Simulation summary

According to PBE, an ultrathin sheet of LiAlI4 has an electron affinity of 4.30 eV. According to PBEsol, Zr3Si3N8 (space group R3) has a hole mass (harmonic mean over directions) of 1.460 m_e. According to HSE06, YSiGeNbS8 (space group I-4m2) has a theoretical smallest direct gap of 1.738 eV. According to PBEsol, HfSnGe2O8 (space group Cmm2) ((001) biaxial strain, ε = +0.75%) has an energy relative to the unstrained cell of 1.105 meV/atom and a mean in-plane stress, positive in tension of 2.514 GPa. At the PBE level, Zr2VCo3Si3 (space group Amm2) (on the lattice of Zr2VRu3Si3) shows a mean distance to the nearest neighbour of 2.525 Å and a mean distance from the Co site to its 12 nearest neighbours of 2.774 Å. According to PBE+D3(BJ), Sc2Bi2AsCl (space group P3m1) (on the lattice of Lu2Bi2AsCl) has a density of states within about 0.4 eV of the Fermi level of 0.774 states/eV per atom. At the RPBE level, Li2AgSn (space group F-43m) (20 GPa) shows a density of states within about 0.2 eV of the Fermi level of 0.205 states/eV per atom and a mean Fermi velocity of 11.85 10⁵ m/s. At the PET-OMat-S (machine-learned potential) level, Fe2RuPd (space group Pmmm) shows a bulk modulus of 120 GPa. According to PBEsol, β-quartz GeO2 (space group P6222) has an energy relative to the I-4m2 structure of 66.29 meV/atom. At the GLLB-SC level, B12GeC2 (space group Cm) (+2.4% uniaxial strain along [001], other dimensions held) (remark: doubtful) shows a hole mass (harmonic mean over directions) of 0.816 m_e. At the PBE0@PBE level, ordered Ge2.5Sn0.5N4 (space group I-4) shows a theoretical band gap of 3.43 eV. At the PBEsol level, In2Al2PSb3 (space group Pmm2) shows a theoretical band gap of 0.34 eV. At the MACE-MPA-0 (machine-learned potential) level, an ultrathin sheet of FeGa2S4 (both in-plane lattice constants changed by +1.5%) shows an energy relative to the unstrained cell of 3.125 meV/atom and a mean in-plane stress, positive in tension of 2.008 N/m. At the PET-MAD-S 1.6 (machine-learned potential) level, Rb2CaHfSe4 (space group C2/m) (+1.2% uniaxial strain along [100]) shows a volume of 29.3 Å³ per atom. At the PBE level, NiAs-type FeS (space group P63/mmc) (keeping the FeSe lattice) shows a mean distance to the nearest neighbour of 2.529 Å and a mean distance from the S site to its 6 nearest neighbours of 2.546 Å. At the PBE level, RhPt3O8 (space group P2/m) shows a mean distance from the Pt site to its 6 nearest neighbours of 2.024 Å. At the r2SCAN level, Pb2TiSnO6 (space group I4mm) shows a lattice constant a of 5.676 Å, a lattice constant c of 8.098 Å, a density of 8.617 g/cm³, a mean distance to the nearest neighbour of 2.085 Å, a shortest distance from O to its first shell of neighbours of 1.886 Å and a longest distance from O to its first shell of neighbours of 2.056 Å. At the r2SCAN level, In3Ga2AlN6 (space group P3m1) (remark: without LO-TO splitting) shows a highest zone-center phonon of 767 cm⁻¹. According to LDA, ZrS2 (space group P-3m1) has a theoretical smallest direct gap of 1.280 eV. According to LDA, KAlO2 (space group Fd-3m) has a Poisson's ratio (Hill average) of 0.347. According to EAM (force field), Ti2W5 (space group Fmmm) (uniaxially strained by +2% along [100]) has an energy relative to the unstrained cell of 5.644 meV/atom and a uniaxial stress, positive in tension of 5.472 GPa. According to PBEsol, NdGaGe (space group P-6m2) (remark: not the ground state) has a density of states within about 0.2 eV of the Fermi level of 5.413 states/eV per atom, a mean Fermi velocity of 0.528 10⁵ m/s, a spin polarisation near the Fermi level of 92.68 % and a largest spin moment on one atom of 3.757 μB. According to GFN1-xTB (tight binding), ordered Ge0.25Si0.75 (space group R3m) ((0001) biaxial strain, ε = -3%) has a volume of 21.6 Å³ per atom. At the PET-MAD-S 1.6 (machine-learned potential) level, ordered W0.5Mo0.5N (space group Pmma) (remark: doubtful: the cells may differ in a second way, such as a distortion that only some of them made, so their differences needn't come from the stated change) shows a volume of 10.0 Å³ per atom.